Simulation summary

At the PBE0-D3(BJ)//ωB97X-D3(BJ) level, the dissociative attachment process e + SnOF → O + SnF⁻ in the gas phase (remark: not checked against measurements) shows a thermochemical threshold at 0 K of 2.25 eV. According to r2SCAN, a near-interfacial germanium vacancy in a SiO2/Si0.75Ge0.25 heterostructure ((001) orientation, Si0.75Ge0.25 strained to match Si) (7.7 Å into the Si0.75Ge0.25 from interface 1, at a site bonded to 1 Ge + 3 Si, Fermi level at the VBM of Si0.75Ge0.25, against Ge) (remark: one site in one model; not converged with the cell's size; not checked against measurements) has a formation energy for a defect charge of -1 of 3.84 eV and a formation energy for a defect charge of -2 of 4.29 eV. At the PBE0-D3(BJ)//ωB97X-D3(BJ) level, gaseous HfCl(NH3)⁻ (triplet, anion of: amminechlorohafnium) (remark: the singlet is spin-contaminated, so the true gap is probably about twice this; a ground state's spin is unsure; more diffuse functions might bind the anion more) shows a singlet–triplet electronic energy gap (E_S − E_T) of 0.03 eV. According to r2SCAN on r2SCAN+rVV10 geometries, the reaction Ti-O + HF → Ti-F + H-O of one molecule with one Ti-O bond in vitreous TiO2 (at one 1.88 Å bond picked for a low transition state, with the attacked Ti bonded to 6 O, and the leaving O to 3 Ti at angles of 94° and 131° to the bond) (remark: the same calculation in r2SCAN+rVV10 missed its lab check on reaction energies; a learned potential made the glass; other bonds change too; the search is unsure in glasses with a metal; the attacked bond doesn't fully break) has a ΔE_rxn (vs. free molecule + empty glass, negative = favourable) of -0.29 eV.